Simulation summary

Within PET-OMat-S (machine-learned potential), VIr2Ga in No. 225 is found to have a wavenumber of the lowest-lying optical phonon at the Brillouin zone centre (negative if imaginary) of 44.17 1/cm.
Within LDA, MoAl7 in P2/m is found to have a N(E) within ~0.2 eV of EF of 0.492 states/eV per atom.